* CH3CH(CH3)NC(CH3)NC(CH3)CH3* dissociation to CH3CH(CH3)NC(CH3)NC(CH2)CH3* + H* on the CoSi(100) surface exposing both Co and Si: harmonic transition-state theory on optB88-vdW//rev-vdW-DF2 (remark: the same calculation in rev-vdW-DF2 missed its lab check on barriers) log₁₀ of the forward rate constant k_f (s⁻¹) at 200 °C 9.9, log₁₀ of the forward rate constant k_f (s⁻¹) at 300 °C 10.5, log₁₀ of the forward rate constant k_f (s⁻¹) at 400 °C 10.9, common logarithm of the rate constant of the back reaction in s⁻¹ per site, at 300 °C and unit coverages 7.1, common logarithm of the reaction probability per molecule striking the surface from the gas at 300 °C 0.0
* the reaction TiF2* → TiF* + F* on N/Ti-terminated TiN(100): harmonic transition-state theory on r2SCAN+rVV10//rev-vdW-DF2 (remark: the same calculation in rev-vdW-DF2 missed its lab check on barriers) log₁₀ of the forward rate constant k_f (s⁻¹) at 200 °C -4.3, log₁₀ of the forward rate constant k_f (s⁻¹) at 300 °C -1.2, log₁₀ of the forward rate constant k_f (s⁻¹) at 400 °C 1.0, common logarithm of the rate constant of the back reaction in s⁻¹ per site, at 300 °C and unit coverages 12.3
* hcp Ru(0001) / 14.3 O atoms per nm² / CsCl-type RuAl(110) junction, bottom-up layer order, 15:8 surface-cell ratio, up to 2% applied strain, close-packed rows parallel: DFT-r2SCAN (remark: an idealized interface; a lower structure may exist) average Bader charge per O atom in the interlayer -1.64 e, shortest oxygen-aluminum distance 1.78 Å, shortest oxygen-ruthenium distance 2.07 Å
* H-covered Ge(001)-2×1, with its top layer of Si, band of the rock of SiH2 bonded to two Ge (2 modes per cell) at the reacting site before the step H* + H* → H2(g) (with both atoms from the first of two neighbouring top atoms that aren't dimerised (SiH-H and SiH-H); each site atom also has an outer H), 2.6 nm² per periodic cell: DFT-PBEsol intensity-weighted centroid of the harmonic frequencies 348 cm⁻¹
* the gas-phase ion-pair formation e⁻ + SeO2(OH)2 → SeO2(OH)⁺ + OH⁻ + e⁻: ωB97M-V//ωB97X-D3(BJ) (remark: not checked against measurements) thermodynamic energy threshold E_thr at 0 K 11.52 eV
* P42/nmc tetragonal Hf0.5Zr0.5O2, Mg on 3.12% of cation sites, compensating O vacancies on 1.56% of O sites, in-plane lattice fixed to the polar phase's (001) plane at +1% biaxial strain, most stable orientation of this phase, one Zr16Hf15MgO63 special quasirandom structure: r2SCAN+rVV10 (remark: the tetragonal cell is distorted, and is tetragonal only on average) effective coordination number of O 3.2, mean interatomic distance from O to its bonded neighbors 2.135 Å
* 4-atom Nb nucleus on a Cu(111) substrate, no chemical reaction with the support: DFT-PBEsol (remark: the same calculation in r2SCAN+rVV10 missed its lab check) energy of the heaped or upright form less the flat-lying form 1.22 eV
* α-cristobalite SiO2(101) with 4.9 single silanols per nm², etch step (*O)3SiF + HF(g) + MeOH(g) → (*O)2SiF2 + *OH + CH3OH(g) (HF breaking the Si-O back bond, with MeOH as the proton's relay), 1.63 nm² cell: r2SCAN+rVV10 (remark: not checked against measurements; a better way to the gas may need less) E_des of the gaseous product 0.65 eV
* gas-phase reaction Sb(OEt)3 + HF → SbF(OEt)2 + EtOH: CCSD(T)//PBE0-D3(BJ) (remark: not checked against measurements) reaction enthalpy at 298 K -28.7 kJ/mol
* amorphous oxide with a metal composition of In:Ga:Zn = 1:2:1, Ga atom (neighbours O at 1.84, 1.85 and 1.92 Å; H at 1.58 Å; nearest metal Zn at 3.00 Å; 1.58 Å from the defect) at interstitial H (charge -1; as H on metal; nearest metals Ga at 1.6 Å, Zn at 2.1 Å, Ga at 2.7 Å, Ga at 3.1 Å and Ga at 3.2 Å): r2SCAN ΔSCF (remark: not checked against measurements; a learned potential made the glass; usually not the lowest form at this charge; includes a lasting rearrangement of the glass; without the cell's charged background, about 0.2 eV higher per unit of positive charge) Ga 2p core-level shift (CLS) from the mean Ga binding energy in the pristine film -0.61 eV
* clean Ru(0001), reaction Hf(NMe2)4 → C8H23HfN4* + H* (by C-H scission; Hf(NMe2)4 = tetrakis(dimethylamido)hafnium) at a full inhibitor layer of chlorotrimethylsilane (bound by SiMe3Cl → SiC3H8Cl* + ½ H2; 1.9 per nm²), in-plane cell area 1.57 nm²: r2SCAN+rVV10 (remark: not checked against measurements; other bonds change too; the inhibitors move aside, over an unknown barrier) reaction energy from the separated reactants to the adsorbed products -2.50 eV
* anatase (titanium dioxide), interstitial Ni (Ni_i): DD-RSH-CAM (remark: this charge state isn't settled) nearest-neighbour Ni–O distance, charge state +4 1.82 Å, nearest-neighbour Ni–O distance, charge state +2 1.94 Å, nearest-neighbour Ni–O distance, charge state 0 1.93 Å